Computed values

According to mBEEF, tetragonal MoMgZn₂ [P4/mmm] has a density of electronic states g(E) within roughly 0.2 eV on either side of the Fermi level of 0.475 states/eV per atom and an average Fermi velocity of 5.467 10⁵ m/s.

At the optB86b-vdW level, orthorhombic ordered Ti₀.₅Hf₀.₅Si [Pmc2₁] shows a density of electronic states g(E) within roughly 0.2 eV on either side of the Fermi level of 0.281 states/eV per atom.

According to HISS, hexagonal V₃Ag₄ [P6/mmm] (in the unit cell of V₃Pd₄) has a density of electronic states g(E) within roughly 0.2 eV on either side of the Fermi level of 0.393 states/eV per atom.

According to DFT (LDA), tetragonal V₃TaRu₂ [P4/mmm] has a density of electronic states g(E) within roughly 0.2 eV on either side of the Fermi level of 1.133 states/eV per atom.